A neutral W antisite on the Ni site (site 3 of 3) in WNi$_{7}$ in P-6m2, hexagonal (24-atom simulation cell, W-rich chemical potentials) was studied in hybrid DFT (HSE06) (remark: doubtful: it includes the strain energy of another functional's geometry), where its ΔE$_{f}$ equals 0.66 eV.
Neutral I on the Br site in Br4I2PdRb2 in I4/mmm (36-atom simulation cell, with respect to the elemental phases) was studied in SevenNet-l3i5 (machine-learned potential), where its ΔE$_{f}$ equals 0.33 eV.
Within hybrid DFT (HSE06), a neutral Ni antisite on the Cu site in Ni$_{4}$CuAl$_{3}$ in P4/mmm, tetragonal (32-atom supercell, referenced to the pure elements) (remark: doubtful: it includes the strain energy of another functional's geometry) is found to have a ΔE$_{f}$ of 0.34 eV.
Within hybrid DFT (HSE06), a neutral P-on-As antisite (next to 1 Al and 3 Ga) in Ga2AlP2As in P3m1 (36-atom cell, from the pure elements) (remark: doubtful: it includes the strain energy of another functional's geometry) is found to have a ΔE$_{f}$ of -0.15 eV.
A neutral Ga antisite on the Zn site (next to 2 Ga and 1 Zn) in Ba$_{3}$Zn$_{4}$Ga$_{2}$ in C2/m, monoclinic (27-atom supercell, referenced to the pure elements) was studied in DFT (PBEsol), where its ΔE$_{f}$ equals -0.55 eV.
A neutral H vacancy defect (site 2 of 2) in Cs$_{5}$H$_{4}$Br in C2/m, monoclinic (30-atom supercell, referenced to the pure elements) was studied in DFT (PBEsol), where its ΔE$_{f}$ equals 0.76 eV.
Within MACE-MPA-0 (machine-learned potential), the V_K^0 defect (next to 4 Bi, 3 K, 3 Na and 1 Rb) in RbK3Na2Bi2 in P3m1, trigonal (32-atom simulation cell, with respect to the elemental phases) is found to have a ΔE$_{f}$ of 0.58 eV.
Within PET-OMAD-S (machine-learned potential), a neutral Mg vacancy in MgHgSe2 in P21/m (32-atom cell, from the pure elements) is found to have a ΔE$_{f}$ of 3.83 eV.